Computed values

1. Ga-Zn-O in the amorphous phase (Ga:Zn at. ratio 1:5), H atom (neighbours Zn at 1.70 Å (which has 3 O), Zn at 1.71 Å (3 O); nearest O at 2.88 and 2.88 Å) at an O vacancy holding two H (charge 0; as two H on metals; the missing O was bonded to 1 Ga and 3 Zn; nearest metals Ga at 1.8 Å, Zn at 2.0 Å, Zn at 2.7 Å, Zn at 2.8 Å and Zn at 3.1 Å): r²SCAN (remark: such values missed their lab check, which had only other elements; a learned potential made the glass) ²H quadrupole coupling C_Q (eQV_zz/h) 0.051 MHz, asymmetry η_Q of the quadrupole coupling tensor 0.51